DFT results

Crystal  Theory  Spin splitting at the valence edge in r2SCAN [meV]  Rashba coefficient of the valence edge in r2SCAN [eV Å]  Split-off energy of the conduction edge in r2SCAN [eV]  Spin splitting at the conduction edge in r2SCAN [meV]  Rashba coefficient of the conduction edge in r2SCAN [eV Å]
α-cesium lead bromide  r2SCAN with spin-orbit coupling  0.000  0.00  1.684  0.000  0.00